Calculated properties

Y4Si3 (I-43d), species: N2 O2 | r²SCAN | energy released on N2 uptake 6.97 eV per molecule | N2 uptake by weight in the first reaction step 3.2 % | energy released on O2 uptake 12.33 eV per molecule | O2 uptake by weight in the first reaction step 5.5 %